r²SCAN+U run on NiCaF₅ (C2/c, #15) finished: lowest q = 0 optical vibrational frequency among the two magnetically ordered states = -28 1/cm